PBE0-D3(BJ) predicts that gaseous [ZnCl2]2 has a d_min(Zn-Cl), central atom to ligand of 2.091 Å, a largest Zn-Cl separation between central Zn and a ligand Cl of 2.279 Å, a q(Zn) of the central atom, IAO of 1.36 e, a QTAIM atomic charge q(Zn) at the central atom of 1.15 e and a through-space distance between the two central atoms of 3.105 Å.
ωB97X-D3(BJ) gives gaseous ZnCl2(PH3)⁺ (doublet, in loosely held pieces, cation of: dichloro(phosphine)zinc) (remark: DFT may falsely share the charge between the ion's pieces) a shortest Zn–Cl distance of 2.055 Å and a distance between Zn and P of 4.027 Å.